Computed values

* HfTi₃As₂ (space group I4mm): r2SCAN (remark: metallic, and in good metals electrons carry most of the heat) bulk over shear modulus 2.07, longitudinal sound speed 5.55 km/s, transverse sound speed 3.01 km/s, mean sound speed 3.36 km/s, Debye temperature 392 K, minimum lattice thermal conductivity 0.99 W/(m K)
* Ca2Rh4SnGe3 (space group P-4m2): r2SCAN (remark: metallic, and in good metals electrons carry most of the heat) bulk over shear modulus 3.45, longitudinal sound speed 4.80 km/s, transverse sound speed 2.19 km/s, mean sound speed 2.47 km/s, Debye temperature 278 K, minimum lattice thermal conductivity 0.73 W/(m K)
* Ba4SrBi3O12 (space group Im-3m): r2SCAN (remark: metallic, and in good metals electrons carry most of the heat) bulk over shear modulus 1.86, longitudinal sound speed 5.13 km/s, transverse sound speed 2.87 km/s, mean sound speed 3.19 km/s, Debye temperature 372 K, minimum lattice thermal conductivity 0.93 W/(m K)
* CdFe₂Br₈ (space group C2/m): r2SCAN+U+rVV10 bulk over shear modulus 2.02, longitudinal sound speed 2.15 km/s, transverse sound speed 1.17 km/s, mean sound speed 1.31 km/s, Debye temperature 124 K, minimum lattice thermal conductivity 0.25 W/(m K)
* YMg4Pd5 (space group P4/mmm): r2SCAN (remark: metallic, and in good metals electrons carry most of the heat) bulk over shear modulus 3.30, longitudinal sound speed 4.41 km/s, transverse sound speed 2.05 km/s, mean sound speed 2.31 km/s, Debye temperature 268 K, minimum lattice thermal conductivity 0.72 W/(m K)
* Al4(P2S6)3 (space group C2): r2SCAN+rVV10 bulk over shear modulus 1.52, longitudinal sound speed 4.97 km/s, transverse sound speed 2.94 km/s, mean sound speed 3.26 km/s, Debye temperature 355 K, minimum lattice thermal conductivity 0.81 W/(m K)
* IrCuB (space group Fdd2): r2SCAN (remark: metallic, and in good metals electrons carry most of the heat) bulk over shear modulus 2.81, longitudinal sound speed 4.86 km/s, transverse sound speed 2.39 km/s, mean sound speed 2.68 km/s, Debye temperature 351 K, minimum lattice thermal conductivity 1.0 W/(m K)
* Y3CuSe2 (space group C2/m): r2SCAN (remark: metallic, and in good metals electrons carry most of the heat) bulk over shear modulus 2.02, longitudinal sound speed 4.62 km/s, transverse sound speed 2.52 km/s, mean sound speed 2.81 km/s, Debye temperature 291 K, minimum lattice thermal conductivity 0.65 W/(m K)